DFT results

Within HSE06, an Ag dopant on a Ga site (AgGa) in monoclinic gallia (6-coordinate Ga site, mean Ga–O bond length 2.00 Å, spin-only moments 0 μB (charge +2) and 1 μB (charge +1)) (remark: the host also self-traps holes; such barriers missed their lab check, and real ones can be far lower) is found to have an E_b,p (classical, CC diagram, q = +1 before capture) of 0.09 eV and a Marcus barrier for hole capture in charge state +1 of 0.09 eV.